1. gaseous Mo(NtBu)2Cl2⁻, doublet, anion of: bis(tert-butylimido)dichloromolybdenum: ωB97X-D3(BJ) Mo partial atomic charge (Hirshfeld) 0.57 e, least positive Hirshfeld charge on one tert-butylimido ligand -0.41 e, most positive Hirshfeld charge on one tert-butylimido ligand -0.36 e, per-atom Cl Hirshfeld charge -0.40 e, Hirshfeld spin population on the Mo atom 0.83, lowest Hirshfeld spin population on one tert-butylimido ligand 0.00
2. amorphous In-Ga-Zn-O (In:Ga:Zn = 1:2:1), O atom (bonded to 1 In and 3 Ga at 1.85 to 2.61 Å), no defects, quench #1: LAK on r2SCAN geometries (remark: such values missed their lab check; a learned potential made the glass) nuclear quadrupole coupling constant C_Q of ¹⁷O 4.19 MHz
3. Mo(110) clean surface, reaction SiMe3* → SiMe2* + Me* (further dissociation; following SiMe3(NMe2) → SiMe3* + NMe2*; the grafted Si is bonded to three Mo of the surface), 1.12 nm² surface cell: r2SCAN+rVV10 QTAIM (Bader) charge of the reacting Si atom at the transition state 1.47 e, QTAIM (Bader) charge of the reacting C atom at the transition state -0.57 e
4. clean Cu(111) surface, reaction AlMe2(OiPr) → C5H12AlO* + H* (by C-H scission; AlMe2(OiPr) = isopropoxodimethylaluminium) at a full inhibitor layer of acetylacetone (enol) (bound by Hacac → C5H7O2* + ½ H2; 2.7 per nm²), 10 Pa gas pressure, 1.48 nm² cell: transition-state theory on r2SCAN+rVV10 (remark: not checked against measurements; the inhibitors move aside, over an unknown barrier; with estimated vibrations) common logarithm of the net per-site reaction rate in s⁻¹ at 150 °C, competition from other reactions ignored -11.5, common logarithm of the net per-site reaction rate in s⁻¹ at 250 °C, competition from other reactions ignored -8.1, common logarithm of the net per-site reaction rate in s⁻¹ at 350 °C, competition from other reactions ignored -7.0
5. gaseous Mo(CO)5(PH3), name: pentacarbonyl(phosphine)molybdenum: ωB97M-V//ωB97X-D3(BJ) (remark: not checked against measurements) first vertical ionization energy 7.86 eV, vertical electron affinity (VEA) 0.02 eV
6. reaction RuCp2* + O* → Ru(cyclo[CCHCHCHCH])(Cp)* + OH* on Ru(0001): harmonic transition-state theory on rev-vdW-DF2 (remark: this method missed its lab check on barriers) 200 °C forward rate constant per site at unit coverages, log10(k/s⁻¹) 4.5, 300 °C forward rate constant per site at unit coverages, log10(k/s⁻¹) 5.9, 400 °C forward rate constant per site at unit coverages, log10(k/s⁻¹) 6.9, common logarithm of the rate constant of the back reaction in s⁻¹ per site, at 300 °C and unit coverages -9.4
7. SiC adsorbed on Si-terminated tetragonal MoSi2(112): optB88-vdW//rev-vdW-DF2 (remark: the same calculation in rev-vdW-DF2 missed its lab check; the surface itself rearranges) E_f [CH₄(g)/SiH₄(g)/H₂(g) reference] 1.38 eV
8. 4H-SiC, silicon–carbon divacancy (VSi–VC), 4H polytype, charge -2, on the Si site with 4 C at 1.88 to 1.89 Å and the C site with 4 Si at 1.88 to 1.90 Å, atom: Si with 4 C at 1.78 to 1.91 Å, 3.0 Å from the defect: DFT (r2SCAN) (remark: the vacancy's electrons may be shared out unevenly) QTAIM atomic charge of Si in the ground state 2.74 e, Δq_Bader(Si) relative to the pristine bulk 0.01 e
9. amorphous SiO₂ surface bearing 4.1 OH groups per nm², reaction O-H* + BCl3 → O-BCl2* + HCl, 1.45 nm² supercell: rev-vdW-DF2//r2SCAN+rVV10 (remark: r2SCAN+rVV10 missed its lab check on barriers; one patch of a glass that a learned potential made; the slab has a lower form) activation energy from the adsorbed state 0.30 eV, ETS relative to the separated reactants -0.41 eV
10. amorphous InGaZnO4 of low density (5.53 g/cm³), O atom (bonded to 2 In and 1 Ga; 3.21 Å from the defect) at an O vacancy (charge 0; the missing O was bonded to 3 In and 1 Ga; nearest metals In at 1.7 Å, Ga at 1.8 Å, In at 2.4 Å, In at 2.6 Å and Zn at 3.3 Å): HSE06 on r2SCAN geometries (remark: such values missed their lab check; a learned potential made the glass; the sign means little, as η is near 1) nuclear quadrupole coupling constant C_Q of ¹⁷O 4.33 MHz
11. H₃PO₄ + Si(OSiH₃)₃(NHSiH₃) → SiH₃(NH₂) + Si(OSiH₃)₃(OP(O)(OH)₂) in aqueous solution, non-ionized species at 1 mol·L⁻¹ in pure water, solvent not modeled explicitly: DLPNO-CCSD(T)/CBS//B3LYP-D4 plus ωB97M-V/SMD solvation (remark: checked against only a few measurements) ΔrG(25 °C) -28.0 kJ/mol
12. V_O near the a-HfO₂/a-SiO₂ interface, model 2, 1.0 Å into the amorphous HfO2 from interface 1, total charge +1, reaction: H in the O vacancy → the vacancy + H on a nearby anion: DFT (r2SCAN) (remark: one path at one site in one model; not checked against measurements) activation barrier in the forward direction 2.51 eV, reverse energy barrier 0.10 eV, total-energy change from initial to final state 2.41 eV
13. HfI₄ on the Si(100)-(2×1):H surface, one H on every dimer atom, coverage 0.85 × 10¹⁴ cm⁻², molecular state: r2SCAN+rVV10 (remark: not checked against measurements) Ead (negative values indicate attraction to the surface) -0.46 eV
14. the gas-phase dissociation Ru(CO)2(NH3) → Ru(CO)2 + NH3: ωB97M-V//ωB97X-D3(BJ) (remark: not checked against measurements) bond dissociation energy D_0 1.36 eV
15. IrF₆ on Ir(111) with 11.6 preadsorbed Al atoms per nm², surface cell area 1.03 nm²: optB88-vdW//rev-vdW-DF2 (remark: the same calculation in rev-vdW-DF2 missed its lab check on clean surfaces; the surface itself rearranges; an adsorbed state may be short-lived; it may split as it lands; the search may have missed a lower arrangement of the layer) adsorption energy, with more negative values meaning stronger binding -7.23 eV
16. rutile SnO₂ (No. 136), P dopant on a Sn site (PSn), +1 charge state, 1 × 10²⁰ defects per cm³, at 300 K within the relaxation time approximation, excluding scattering by free carriers: PBEsol (partly with r2SCAN force constants) + T-matrix and Boltzmann transport (remark: the same calculation in r2SCAN missed its lab check on dopants that give free carriers; the defect's scattering is probably a little low) frequency at which the cumulative κL reaches 50% of its total 2.5 THz, MFP at the 50% point of the phonon thermal conductivity accumulation function 68 nm
17. bare β-Si3N4(0001), band of the C-C stretch of CH3 bonded to C (mixed with the rock of CH3 bonded to C; the lower in wavenumber of 2 such; one mode per cell) at the reacting site after the step Hf(NEtMe)4 → Hf(NEtMe)3* + NEtMe*, 1.5 nm² cell: DFT (PBEsol) (remark: the product may have lower forms) average length of the stretching bonds 1.523 Å
18. Ge-substituted Hf₀.₅Zr₀.₅O₂ with the tetragonal P42/nmc structure and an Ge cation fraction of 3.12%, fully relaxed, single Zr₁₆Hf₁₅GeO₆₄ SQS: DFT (LDA) (remark: the same calculation in r2SCAN+rVV10 missed its lab check) relative energy with respect to the ferroelectric Pca2_1 phase 8.9 meV per formula unit
19. ZrC (No. 225), neutral C monovacancy (VC), chemical potentials bounded by the elemental phases or spontaneous vacancy formation, competing compounds not considered: optB86b-vdW on r2SCAN geometries (remark: not checked against measurements) E_f (Zr-rich) 0.00 eV, E_f (C-rich) 1.19 eV
20. the aqueous cleavage of the Sn-O bond of Sn(OH)3-OSi(OH)3 (a cluster model of a silicate of Sn) by H3PO4, 3 further explicit waters, etchant at 1 mol/L, a path on which the metal first binds the new group: PBE0-D3(BJ)/SMD//B3LYP-D4 (remark: this method missed its lab check; the vibrations don't confirm a saddle; the metal has fewer neighbors than in many solids, so may react far more easily than its film; the metal may hold too few waters; ωB97M-V's barriers on metals are below measured ones; forms with a further bridge, which can be much lower, were left out) effective activation Gibbs energy at 25 °C (maximum rise above the lowest preceding minimum, reactants included) 48.3 kJ/mol, log10 of the pseudo-first-order Eyring rate constant per bond in s⁻¹ at 25 °C and 1 mol/L etchant 4.3
21. antipolar orthorhombic (Pbca) Hf0.5Zr0.5O2, stress-free, one quasi-random Hf16Zr16O64 cell: DFT (r2SCAN) (remark: not checked against measurements) relative energy with respect to the ferroelectric Pca2_1 phase -13.0 meV per formula unit
22. bare TiN(100), surface Ti atom (bonded to 5 N, and to N of the adsorbate; level with the adsorbate-free surface's top heavy atom; one of 3 alike) beside reacted Sn(NMe2)4 (split into C6H18N3Sn (on Ti) and C2H6N (on Ti)), coverage 0.86 per nm²: r2SCAN on r2SCAN+rVV10 geometries (remark: other products may be lower) atoms-in-molecules (AIM) charge on Ti in the ground state 1.92 e, Bader charge of Ti with the core hole (hole charge included) 1.54 e, initial-state ΔBE(Ti 2p3/2) range across like atoms (max − min) 0.05 eV
23. amorphous In-Ga-Zn oxide (In:Ga:Zn = 3:2:1), In atom (neighbours O at 2.06, 2.08, 2.12, 2.54 and 2.54 Å; H at 1.74 Å; nearest metal Zn at 3.03 Å; 1.74 Å from the defect) at interstitial H (charge -1; as H on metal; nearest metals In at 1.7 Å, In at 2.0 Å, Ga at 2.6 Å, Ga at 2.7 Å and Ga at 3.5 Å): DFT (r2SCAN) (remark: not checked against measurements; a learned potential made the glass; usually not the lowest form at this charge; without the cell's charged background, about 0.2 eV higher per unit of positive charge; with the core hole its sign may differ) initial-state In 1s binding energy relative to the average for indium in the defect-free film -0.34 eV, initial-state contribution to the In 1s binding energy shift, referenced to the same atom with no defect present 0.05 eV
24. H interstitial at SiO₂/4H-SiC interfaces on the two polar faces, 1.6 Å into the amorphous SiO2 from interface 1, the Si face, (0001), of 4H-SiC against SiO2, bonded to 1 O at charge +1, bonded to 1 Si at charge -1: TASK (remark: one site in one model; shallow levels aren't counted; its depth differs with its charge) lowest-formation-energy charge state with the Fermi level at the valence band edge of 4H-SiC 1 e, stable charge state for EF at the 4H-SiC conduction band minimum -1 e
25. monoclinic HfO₂, As dopant on an O site (AsO), charge +2, spin 1/2, on the O site with 3 Hf at a mean 2.08 Å, about C1 symmetry, nucleus: Hf with 6 O at 2.02 to 2.29 Å and 1 As at 2.83 Å, 2.83 Å from the atom with the most spin: hybrid DFT (HSE06) (remark: this charge is never the stable one; the isotropic part lacks core polarization) ¹⁷⁷Hf Fermi contact hyperfine interaction 62.6 MHz, ¹⁷⁷Hf anisotropic hyperfine parameter b (A∥ = a + 2b) 9.47 MHz
26. Si3N4 on Si(001), N atom (bonded to 4 Si at 1.83 to 1.95 Å; 5.4 Å from the defect's centre; 0.6 Å into the amorphous Si3N4 from the interface) at a Si vacancy with added 2 H (charge +1; spin moment 1 μB; 3.8 Å into the Si from the interface) in a stack: PBEsol ΔSCF on HSE06 geometries (remark: atoms' shifts narrowly missed their lab check; one small model of the interface) N 1s binding energy shift due to initial-state effects, relative to the line averaged over the interior of the amorphous Si₃N₄ before the defect is introduced 1.99 eV, final-state relaxation component of the nitrogen 1s photoemission shift from the average line inside the amorphous Si₃N₄ before the defect is introduced -0.60 eV
27. Sn(NMe2)4 adsorbed on hydroxylated monoclinic ZrO2(-111), with 4.5 bridging OH per nm², coverage 0.75 × 10¹⁴ cm⁻², molecular state: r2SCAN+rVV10 (remark: a bond of the surface opens) minimum N-Zr distance between adsorbate N and surface Zr 2.48 Å, minimum Sn-O distance between adsorbate Sn and surface O 2.27 Å, largest Δr(Sn–N) upon adsorption 0.128 Å, largest Δr(C–N) upon adsorption 0.035 Å, largest Δr(C–H) upon adsorption -0.010 Å
28. polar Pca2₁ Hf₀.₅Zr₀.₅O₂ containing Sc on 6.25% of cation sites together with compensating O-site vacancies on 1.56% of O sites, film orientation (001), biaxial strain -1%, one Hf₁₅Zr₁₅Sc₂O₆₃ SQS, switching path: uniform, via Pbcm, oxygen through the cation planes: DFT (PBEsol) (remark: the same calculation in r2SCAN+rVV10 missed its lab check; real films switch at far lower fields) Ec (intrinsic, max. path slope, forward) 18.1 MV/cm, intrinsic switching field from the maximum slope of the energy path, backward 18.3 MV/cm
29. outward migration of fluorine at the Ni/Si-terminated (111) surface of NiSi, axes b < a < c, the most weakly bound atom of an adsorbed layer of 5.2 F atoms/nm² (4 per cell), with the others left on the surface, from its most stable site 2.15 to 4.3 Å deep to that up to 2.15 Å deep: rev-vdW-DF2 (remark: not checked against measurements) attempt frequency at 300 °C 4.1e+12 s⁻¹
30. ion-pair process e⁻ + SnCl₃(NH₂) → [SnCl₃]⁻ + [NH₂]⁺ + e⁻ (gas phase): CCSD(T)//ωB97X-D3(BJ) (remark: not checked against measurements) thermochemical threshold at 0 K 10.10 eV
31. shorted FeCAP made of (001)-oriented Pca21 Hf₀.₅Zr₀.₅O₂ and W(110) electrodes, 8 cation planes thick, ordered alloy, bcc W strained to fit the film, abrupt single-domain model, polarization counted from cubic fluorite, with W in place of all the outermost cations and 1 O added for each outermost cation at its top interface: TASK on r2SCAN+rVV10 geometries (remark: not checked against measurements) difference in average electron barrier height of the two interfaces (polarization up minus down) -0.73 eV
32. Mo((CH3)3CN)2(N(CH3)2)(NH) adsorbed on Mo/N-terminated β-Mo2N(001): rev-vdW-DF2 (remark: this method missed its lab check; the program warned about an electronic state) formation energy relative to Mo(s), CH₄(g), NH₃(g) and H₂(g) 3.26 eV